Q: What does r²SCAN+rVV10 give for the (0001) surface of Ba2BiSbO6 in R-3?
A: The surface energy γ is 1.0 J/m^2.

Q: What does r2SCAN meta-GGA give for the (101) tetragonal DyPaO$_4$ surface in P4/mmm?
A: The surface energy γ is 1.0 J/m^2.

Q: What does DFT (PBEsol) give for the (101) surface of Nb5Si3 in I4/mcm?
A: The surface energy γ is 2.8 J/m^2.

Task: estimate the r2SCAN meta-GGA result for the (101) orthorhombic BaPd$_2$Zn$_2$ surface in Fddd.
Answer: surface energy γ 0.8 J/m^2

Q: What does r2SCAN meta-GGA give for the (021) surface of Cu2GaTe3 in Cc?
A: The surface energy γ is 0.5 J/m^2.

Q: What does r2SCAN meta-GGA give for the (110) wurtz-stannite Cu$_2$HgSiSe$_4$ surface?
A: The surface energy γ is 0.2 J/m^2.

Task: estimate the r²SCAN+rVV10 result for the (110) tetragonal Y$_5$AgTe$_4$ surface in I4/m.
Answer: surface energy γ 0.8 J/m^2

Q: What does r2SCAN meta-GGA give for the (310) orthorhombic AgNiPd$_2$O$_6$ surface in Cmmm?
A: The surface energy γ is 1.5 J/m^2.

Q: What does r2SCAN meta-GGA give for the (312) tetragonal Mg$_4$PtCu surface in I422?
A: The surface energy γ is 1.1 J/m^2.

Q: What does r2SCAN meta-GGA give for the (001) tetragonal Mg$_{36}$Ir$_{17}$Ag surface in P4/mmm?
A: The surface energy γ is 0.6 J/m^2.

Task: estimate the r²SCAN+rVV10 result for the (20-3) monoclinic InSn$_{16}$(BF$_4$)$_7$F$_{28}$ surface in Cm (remark: perhaps lowered by a distortion).
Answer: surface energy γ 0.2 J/m^2

Task: estimate the r²SCAN+rVV10 result for the (111) orthorhombic Ca$_2$Au$_2$Bi surface in Cmmm.
Answer: surface energy γ 0.8 J/m^2

Task: estimate the r2SCAN meta-GGA result for the (11-1) facet of ruarsite (RuAsS) in P2$_1$/c (remark: may be polar).
Answer: surface energy γ 1.4 J/m^2

Q: What does r2SCAN meta-GGA give for the (010) surface of TiCuAl in Amm2?
A: The surface energy γ is 1.9 J/m^2.

Q: What does r2SCAN meta-GGA give for the (100) cubic Laves phase CaIr$_2$ surface?
A: The surface energy γ is 1.8 J/m^2.

Task: estimate the r2SCAN meta-GGA result for the (105) tetragonal Ni$_5$B$_3$ surface in I4/mcm (non-spin-polarized).
Answer: surface energy γ 2.4 J/m^2